Simulation summary

Task: estimate the DFT (r2SCAN) result for the (010) surface of Sc2Pt3Si2 (Pbam) (ending in Sc over Si).
Answer: E$_{vac}$ − E$_{F}$ 3.68 eV

Task: estimate the r2SCAN+rVV10 with HSE06 band edges result for Fe$_{Mo}$ in 2H-MoS$_{2}$.
Answer: E$_{ZPL}$ (hole capture, initial charge -1) 0.74 eV, relaxation energy E$_{rel}$ (hole capture, initial charge -1) 0.05 eV, peak emission energy E$_{em}$ for hole capture at charge -1 (if radiative) 0.69 eV and emission FWHM at 300 K for hole capture in charge state -1 0.12 eV